First-principles data

We ran r²SCAN molecular dynamics on a recoiling O atom in InGaZnO4 (layered, Ga/Zn-ordered structure, axes b < a < c, bonded to 1 Ga and 3 In, 182-atom cell at 0 K, kicked about 3° off [010], 43° from pointing at a bonded neighbour, on a line that passes 0.2 Å from the O atom 3.3 Å ahead) and found that its farthest excursion of the struck atom (after a recoil of 11.9 eV) is 2.50 Å, its farthest excursion of the struck atom (after a recoil of 14.3 eV) is 3.06 Å and its farthest excursion of the struck atom (after a recoil of 17.2 eV) is 4.66 Å. When a recoiling O atom in HfO2 (monoclinic baddeleyite structure, axes a < b < c, β = 99°, bonded to 3 Hf, 192-atom cell at 0 K, kicked along [0.28 -0.91 -1], 45° from pointing at a bonded neighbour, on a line that passes 0.3 Å from the O atom 2.5 Å ahead) is calculated with r²SCAN molecular dynamics (remark: the pseudopotentials are a few % off in the closest collision), the farthest excursion of the struck atom (after a recoil of 39.1 eV) is 2.67 Å. We ran r²SCAN molecular dynamics on a recoiling N atom in Si3N4 (β-Si3N4 structure, on a threefold axis, bonded to 3 Si, 182-atom cell at 0 K, kicked about 3° off [-1010], 50° from pointing at a bonded neighbour, on a line that passes 1.3 Å from the Si atom 1.1 Å ahead) and found that its farthest excursion of the struck atom (after a recoil of 18.8 eV) is 2.76 Å. When the Al primary knock-on atom (PKA) in aluminium nitride [P6_3mc, #186] (wurtzite, coordinated by 4 N, 192-atom supercell at 0 K, recoil direction about 3° from [000-1] and 69° from the direction to a bonded neighbor, impact parameter 0.2 Å with the N atom 3.1 Å ahead) is calculated with r²SCAN molecular dynamics, the farthest excursion of the struck atom (after a recoil of 35.7 eV) is 2.02 Å, the farthest excursion of the struck atom (after a recoil of 42.8 eV) is 2.12 Å, the farthest excursion of the struck atom (after a recoil of 51.4 eV) is 2.23 Å, the farthest excursion of the struck atom (after a recoil of 61.6 eV) is 2.38 Å, the farthest excursion of the struck atom (after a recoil of 74 eV) is 2.55 Å and the farthest excursion of the struck atom (after a recoil of 88.7 eV) is 2.87 Å.